Computed values

Crystal; System; Method; Remark; Initial-state O 1s binding-energy shift (relative to its element's mean in the defect-free film) [eV]; Initial-state O 1s binding-energy shift (relative to the same atom without the defect) [eV]
a-InGaZnO (In:Ga:Zn = 1:4:1); "O atom (bonded to 3 Ga; 2.73 Å from the defect) at interstitial H (charge -1; as H on metal; nearest metals Ga at 1.6 Å, Zn at 2.5 Å, Ga at 2.7 Å, In at 2.9 Å and In at 3.3 Å)"; DFT-r2SCAN; "not checked against measurements; a learned potential made the glass; usually not the lowest form at this charge; without the cell's charged background, about 0.2 eV higher per unit of positive charge; with the core hole its sign may differ"; -0.22; -0.21
a-InGaZnO (In:Ga:Zn = 1:1:2); "O atom (bonded to 3 In and 1 Zn; 2.89 Å from the defect) at an O vacancy (charge 0; the missing O was bonded to 2 In and 2 Zn; nearest metals Zn at 1.7 Å, In at 1.7 Å, In at 2.3 Å, Zn at 3.0 Å and Ga at 3.5 Å)"; DFT-r2SCAN; "not checked against measurements; a learned potential made the glass; the structure isn't a minimum in HSE06; with the core hole its sign may differ"; 0.24; -0.02
gallium zinc oxide (amorphous, 1 Ga per 1 Zn); "O atom (bonded to 2 Ga and 1 Zn; 3.29 Å from the defect) at interstitial H (charge -1; as H on metal; nearest metals Zn at 1.7 Å, Zn at 1.9 Å, Zn at 2.3 Å, Zn at 2.8 Å and Zn at 3.0 Å)"; DFT-r2SCAN; "not checked against measurements; a learned potential made the glass; usually not the lowest form at this charge; includes a lasting rearrangement of the glass; without the cell's charged background, about 0.2 eV higher per unit of positive charge; with the core hole its sign may differ"; -0.12; -0.02
a-InGaZnO (In:Ga:Zn = 2:1:2); "O atom (bonded to 1 Ga and 3 Zn; 2.95 Å from the defect) at interstitial H (charge -1; as H on metal; nearest metals Zn at 1.6 Å, In at 2.1 Å, Zn at 2.5 Å, Ga at 2.5 Å and Zn at 3.2 Å)"; DFT-r2SCAN; "not checked against measurements; a learned potential made the glass; usually not the lowest form at this charge; includes a lasting rearrangement of the glass; without the cell's charged background, about 0.2 eV higher per unit of positive charge; with the core hole its sign may differ"; 0.39; 0.15
amorphous InGaZnO4 of low density (5.53 g/cm³); "O atom (bonded to 3 In; 3.28 Å from the defect) at an O vacancy (charge +2; the missing O was bonded to 3 In and 1 Ga; nearest metals In at 1.7 Å, Ga at 2.5 Å, In at 2.5 Å, In at 2.6 Å and Zn at 3.0 Å)"; DFT-r2SCAN; "not checked against measurements; a learned potential made the glass; includes a lasting rearrangement of the glass; without the cell's charged background, about 0.2 eV higher per unit of positive charge; with the core hole its sign may differ"; -0.34; 0.06
amorphous In-Ga-Zn oxide (In:Ga:Zn = 2:1:1); "O atom (bonded to 3 In; 2.82 Å from the defect) at an O vacancy holding one H (charge -1; as H on metal; the missing O was bonded to 3 In and 1 Zn; nearest metals In at 2.0 Å, In at 2.1 Å, Zn at 2.3 Å, In at 2.5 Å and Zn at 3.3 Å)"; DFT-r2SCAN; "not checked against measurements; a learned potential made the glass; it may ionize in a larger cell; metals trap two of the electrons, and in HSE06 such forms are almost never as stable as charge +1; includes a lasting rearrangement of the glass; without the cell's charged background, about 0.2 eV higher per unit of positive charge; with the core hole its sign may differ"; -0.50; 0.08
indium gallium oxide (amorphous, 1 In per 1 Ga); "O atom (bonded to 3 In and 1 Ga; 3.72 Å from the defect) at interstitial H (charge +1; as a hydroxyl; nearest metals Ga at 2.4 Å, Ga at 2.5 Å, In at 2.5 Å, In at 2.6 Å and Ga at 3.1 Å)"; DFT-r2SCAN; "not checked against measurements; a learned potential made the glass; without the cell's charged background, about 0.2 eV higher per unit of positive charge; with the core hole its sign may differ"; 0.73; 0.24
amorphous Ga-Zn oxide (Ga:Zn = 1:2); "O atom (bonded to 1 Ga and 3 Zn; 3.25 Å from the defect) at interstitial H (charge +1; as a hydroxyl; nearest metals Ga at 2.4 Å, Zn at 2.5 Å, Zn at 2.6 Å, Ga at 2.8 Å and Zn at 3.1 Å)"; DFT-r2SCAN; "not checked against measurements; a learned potential made the glass; without the cell's charged background, about 0.2 eV higher per unit of positive charge; with the core hole its sign may differ"; 0.21; 0.04
amorphous In-Zn oxide (In:Zn = 1:5); "O atom (bonded to 1 In and 3 Zn; 2.47 Å from the defect) at interstitial H (charge +1; as a hydroxyl; nearest metals Zn at 2.4 Å, Zn at 2.5 Å, Zn at 2.5 Å, Zn at 2.6 Å and Zn at 2.7 Å)"; DFT-r2SCAN; "not checked against measurements; a learned potential made the glass; includes a lasting rearrangement of the glass; without the cell's charged background, about 0.2 eV higher per unit of positive charge; with the core hole its sign may differ"; 0.35; 0.03
a-InGaZnO (In:Ga:Zn = 4:2:3); "O atom (bonded to 2 In and 2 Zn; 2.76 Å from the defect) at interstitial H (charge -1; as H on metal; nearest metals In at 1.8 Å, Zn at 2.3 Å, In at 2.8 Å, Zn at 3.0 Å and Zn at 3.1 Å)"; DFT-r2SCAN; "not checked against measurements; a learned potential made the glass; usually not the lowest form at this charge; without the cell's charged background, about 0.2 eV higher per unit of positive charge; with the core hole its sign may differ"; 0.28; -0.04
a-InGaZnO (In:Ga:Zn = 5:1:6); "O atom (bonded to 1 In and 3 Zn; 3.26 Å from the defect) at an O vacancy holding one H (charge -1; as H on metal; the missing O was bonded to 1 In, 1 Ga and 1 Zn; nearest metals In at 1.7 Å, In at 2.0 Å, In at 2.3 Å, Zn at 2.3 Å and Zn at 3.7 Å)"; DFT-r2SCAN; "not checked against measurements; a learned potential made the glass; the structure isn't a minimum in HSE06; metals trap two of the electrons, and in HSE06 such forms are almost never as stable as charge +1; without the cell's charged background, about 0.2 eV higher per unit of positive charge; with the core hole its sign may differ"; 0.04; -0.19
amorphous In-Ga-Zn oxide (In:Ga:Zn = 1:2:1); "O atom (bonded to 3 Ga; 3.01 Å from the defect) at interstitial H (charge -1; as H on metal; nearest metals Zn at 1.7 Å, Ga at 1.9 Å, Ga at 2.5 Å, Ga at 2.8 Å and Zn at 3.1 Å)"; DFT-r2SCAN; "not checked against measurements; a learned potential made the glass; usually not the lowest form at this charge; includes a lasting rearrangement of the glass; without the cell's charged background, about 0.2 eV higher per unit of positive charge; with the core hole its sign may differ"; 0.16; -0.08
amorphous In-Ga-Zn oxide (In:Ga:Zn = 3:1:2); "O atom (bonded to 1 In, 1 Ga and 1 Zn; 2.71 Å from the defect) at an O vacancy holding one H (charge -1; as H on metal; the missing O was bonded to 1 In, 1 Ga and 2 Zn; nearest metals Zn at 1.9 Å, Ga at 1.9 Å, Zn at 2.4 Å, In at 3.2 Å and Ga at 3.4 Å)"; DFT-r2SCAN; "not checked against measurements; a learned potential made the glass; it may ionize in a larger cell; metals trap two of the electrons, and in HSE06 such forms are almost never as stable as charge +1; without the cell's charged background, about 0.2 eV higher per unit of positive charge; with the core hole its sign may differ"; 0.25; 0.10
a-InGaZnO (In:Ga:Zn = 10:1:1); "O atom (bonded to 4 In; 3.90 Å from the defect) at an O vacancy holding one H (charge -1; as H on metal; the missing O was bonded to 3 In and 1 Zn; nearest metals In at 1.7 Å, In at 2.0 Å, In at 2.3 Å, In at 3.5 Å and In at 3.9 Å)"; DFT-r2SCAN; "not checked against measurements; a learned potential made the glass; it may ionize in a larger cell; metals trap two of the electrons, and in HSE06 such forms are almost never as stable as charge +1; without the cell's charged background, about 0.2 eV higher per unit of positive charge; with the core hole its sign may differ"; -0.04; 0.01
a-InGaZnO (In:Ga:Zn = 4:1:1); "O atom (bonded to 2 In and 1 Ga; 1.87 Å from the defect) at interstitial H (charge +1; as a hydroxyl; nearest metals In at 2.3 Å, In at 2.6 Å, Zn at 2.6 Å, In at 2.6 Å and In at 2.8 Å)"; DFT-r2SCAN; "not checked against measurements; a learned potential made the glass; without the cell's charged background, about 0.2 eV higher per unit of positive charge; with the core hole its sign may differ"; -0.18; 0.16
a-InGaZnO (In:Ga:Zn = 1:1:4); "O atom (bonded to 1 Ga and 3 Zn; 3.12 Å from the defect) at an O vacancy holding one H (charge -1; as H on metal; the missing O was bonded to 1 In, 1 Ga and 1 Zn; nearest metals Ga at 2.0 Å, In at 2.1 Å, Zn at 2.4 Å, In at 3.2 Å and Zn at 3.5 Å)"; DFT-r2SCAN; "not checked against measurements; a learned potential made the glass; it may ionize in a larger cell; metals trap two of the electrons, and in HSE06 such forms are almost never as stable as charge +1; without the cell's charged background, about 0.2 eV higher per unit of positive charge; with the core hole its sign may differ"; 0.87; 0.23
amorphous In-Ga-Zn oxide (In:Ga:Zn = 5:1:3); "O atom (bonded to 1 In, 1 Ga and 2 Zn; 3.08 Å from the defect) at an O vacancy holding one H (charge -1; as H on metal; the missing O was bonded to 1 Ga and 2 Zn; nearest metals Zn at 2.0 Å, Zn at 2.0 Å, Ga at 2.1 Å, In at 2.6 Å and Ga at 3.3 Å)"; DFT-r2SCAN; "not checked against measurements; a learned potential made the glass; metals trap two of the electrons, and in HSE06 such forms are almost never as stable as charge +1; without the cell's charged background, about 0.2 eV higher per unit of positive charge; with the core hole its sign may differ"; 0.44; 0.04
indium zinc oxide (amorphous, 1 In per 1 Zn); "O atom (bonded to 2 In and 2 Zn; 3.06 Å from the defect) at an O vacancy (charge 0; the missing O was bonded to 3 In; nearest metals In at 1.8 Å, In at 1.9 Å, In at 2.7 Å, Zn at 3.0 Å and Zn at 3.3 Å)"; DFT-r2SCAN; "not checked against measurements; a learned potential made the glass; with the core hole its sign may differ"; 0.26; 0.02
indium gallium oxide (amorphous, 3 In per 1 Ga); "O atom (bonded to 4 In; 2.78 Å from the defect) at interstitial H (charge -1; as a hydroxyl; nearest metals In at 2.6 Å, In at 2.8 Å, In at 2.8 Å, In at 2.9 Å and Ga at 3.0 Å)"; DFT-r2SCAN; "not checked against measurements; a learned potential made the glass; the structure isn't a minimum in HSE06; it may ionize in a larger cell; metals trap two of the electrons, and in HSE06 such forms are almost never as stable as charge +1; includes a lasting rearrangement of the glass; without the cell's charged background, about 0.2 eV higher per unit of positive charge; with the core hole its sign may differ"; -0.09; -0.26
a-InGaZnO (In:Ga:Zn = 1:3:2); "O atom (bonded to 1 In, 1 Ga and 2 Zn; 3.34 Å from the defect) at an O vacancy (charge +2; the missing O was bonded to 2 In and 1 Zn; nearest metals In at 2.2 Å, In at 2.5 Å, Zn at 2.7 Å, Ga at 3.4 Å and Ga at 3.5 Å)"; DFT-r2SCAN; "not checked against measurements; a learned potential made the glass; includes a lasting rearrangement of the glass; without the cell's charged background, about 0.2 eV higher per unit of positive charge; with the core hole its sign may differ"; 0.18; 0.04
a-InGaZnO (In:Ga:Zn = 2:2:1); "O atom (bonded to 2 In, 1 Ga and 1 Zn; 3.23 Å from the defect) at interstitial H (charge -1; as a hydroxyl; nearest metals In at 2.5 Å, In at 2.7 Å, Ga at 2.8 Å, In at 2.8 Å and In at 2.9 Å)"; DFT-r2SCAN; "not checked against measurements; a learned potential made the glass; metals trap two of the electrons, and in HSE06 such forms are almost never as stable as charge +1; without the cell's charged background, about 0.2 eV higher per unit of positive charge; with the core hole its sign may differ"; 1.10; 0.28
amorphous In-Ga-Zn oxide (In:Ga:Zn = 2:3:1); "O atom (bonded to 1 In and 2 Ga; 3.93 Å from the defect) at an O vacancy holding one H (charge +1; as H on metal; the missing O was bonded to 2 In and 1 Ga; nearest metals Ga at 1.7 Å, In at 2.1 Å, In at 3.3 Å, In at 3.5 Å and Ga at 3.6 Å)"; DFT-r2SCAN; "not checked against measurements; a learned potential made the glass; without the cell's charged background, about 0.2 eV higher per unit of positive charge; with the core hole its sign may differ"; 0.17; 0.01
indium zinc oxide (amorphous, 5 In per 1 Zn); "O atom (bonded to 2 In and 1 Zn; to 3 In and 1 Zn without the defect; 3.63 Å from the defect) at an O vacancy (charge +2; the missing O was bonded to 1 In and 2 Zn; nearest metals In at 2.4 Å, Zn at 2.4 Å, Zn at 2.7 Å, In at 3.6 Å and In at 3.7 Å)"; DFT-r2SCAN; "not checked against measurements; a learned potential made the glass; without the cell's charged background, about 0.2 eV higher per unit of positive charge; with the core hole its sign may differ"; -0.27; -0.44
gallium zinc oxide (amorphous, 2 Ga per 1 Zn); "O atom (bonded to 1 Ga and 2 Zn; 3.77 Å from the defect) at interstitial H (charge +1; as a hydroxyl; nearest metals Ga at 2.4 Å, Ga at 2.5 Å, Zn at 2.8 Å, Zn at 2.9 Å and Zn at 3.3 Å)"; DFT-r2SCAN; "not checked against measurements; a learned potential made the glass; includes a lasting rearrangement of the glass; without the cell's charged background, about 0.2 eV higher per unit of positive charge; with the core hole its sign may differ"; -0.19; 0.23
a-InGaZnO (In:Ga:Zn = 3:1:1); "O atom (bonded to 3 In and 1 Ga; 3.72 Å from the defect) at an O vacancy holding two H (charge +2; as one H on metal and a hydroxyl; the missing O was bonded to 2 In and 2 Zn; nearest metals In at 2.0 Å, Zn at 2.2 Å, In at 2.4 Å, Zn at 2.7 Å and Zn at 3.1 Å)"; DFT-r2SCAN; "not checked against measurements; a learned potential made the glass; without the cell's charged background, about 0.2 eV higher per unit of positive charge; with the core hole its sign may differ"; 0.22; 0.10
amorphous In-Ga oxide (In:Ga = 1:2); "O atom (bonded to 3 Ga; to 1 In and 2 Ga without the defect; 2.89 Å from the defect) at an O vacancy (charge 0; the missing O was bonded to 1 In and 2 Ga; nearest metals Ga at 1.4 Å, Ga at 2.0 Å, In at 2.1 Å, Ga at 3.4 Å and Ga at 3.4 Å)"; DFT-r2SCAN; "not checked against measurements; a learned potential made the glass; with the core hole its sign may differ"; 0.63; 0.31
am-In2O3; "O atom (bonded to 3 In; 3.00 Å from the defect) at an O vacancy holding one H (charge +1; as H on metal; the missing O was bonded to 3 In; nearest metals In at 2.0 Å, In at 2.2 Å, In at 2.5 Å, In at 3.2 Å and In at 3.7 Å)"; DFT-r2SCAN; "not checked against measurements; a learned potential made the glass; without the cell's charged background, about 0.2 eV higher per unit of positive charge; with the core hole its sign may differ"; -0.20; -0.06
am-Ga2O3; "O atom (bonded to 3 Ga; 3.97 Å from the defect) at interstitial H (charge +1; as a hydroxyl; nearest metals Ga at 2.5 Å, Ga at 2.6 Å, Ga at 2.6 Å, Ga at 3.2 Å and Ga at 3.3 Å)"; DFT-r2SCAN; "not checked against measurements; a learned potential made the glass; without the cell's charged background, about 0.2 eV higher per unit of positive charge; with the core hole its sign may differ"; 0.31; -0.05